Computed values

one Cl atom on free-standing graphene with a six-atom hole (one ring) whose 6 rim atoms each carry one H by HSE06-D3(BJ) on r2SCAN+rVV10 geometries (remark: barely checked against measurements) => energy relative to an adatom on the pristine sheet, at its deepest site -0.76 eV